First-principles data

At the DFT (PBE) level, ZnFe2O4 (#160) shows an E_f of -1.26 eV atom⁻¹. Experiment gives ZnFe2O4 (franklinite, Fd-3m) a formation enthalpy of -1171.9 kJ/mol (298 K).
At the r2SCAN meta-GGA level, TlAl(CO3)2 (#148) shows an E_f of -1.85 eV atom⁻¹.
At the DFT (PBE) level, K2LiScH6 (#225) shows an E_f of -0.29 eV atom⁻¹.
According to DFT (PBE), LaTiO2N (#19) has an E_f of -2.69 eV atom⁻¹.
At the r2SCAN meta-GGA level, Cs5Zr2Br2F11 (C2/m) shows an E_f of -3.37 eV atom⁻¹.
According to r²SCAN+rVV10, ErAuSb (#216) has an E_f of -0.77 eV atom⁻¹.
According to r²SCAN+rVV10, MgBe3S4 (#121) has an E_f of -1.28 eV atom⁻¹.
At the r2SCAN meta-GGA level, Gd2IrAu3Ga4 (#99) shows an E_f of -0.69 eV atom⁻¹.
According to r2SCAN meta-GGA, GdHfTeI5 (#1) has an E_f of -1.27 eV atom⁻¹.
At the r2SCAN meta-GGA level, CsCrAs (#129) shows an E_f of -0.44 eV atom⁻¹.
According to r2SCAN meta-GGA, phenakite-type LiAlGeO4 has an E_f of -2.51 eV atom⁻¹.
At the HSE06 hybrid DFT level, Li2SrSn (#186) shows an E_f of -0.49 eV atom⁻¹.
At the DFT (PBE) level, Cs2Li2SnSe4 (#72) shows an E_f of -1.07 eV atom⁻¹.
According to r2SCAN meta-GGA, ZrTiPb (I4/mmm) has an E_f of -0.29 eV atom⁻¹.
At the r²SCAN+rVV10 level, TiCCl4F4 (P-1) shows an E_f of -1.93 eV atom⁻¹.
At the DFT (PBE) level, TaRh2B2 (#144) shows an E_f of -0.59 eV atom⁻¹.